- a-InGaZnO4 at a low density of 5.24 g/cm³, O atom (bonded to 1 Ga and 2 Zn at 1.84 to 2.09 Å), defect-free, quenched sample 1: HSE06 on r2SCAN geometries (remark: such values missed their lab check; a learned potential made the glass) nuclear quadrupole coupling constant C_Q of ¹⁷O 4.00 MHz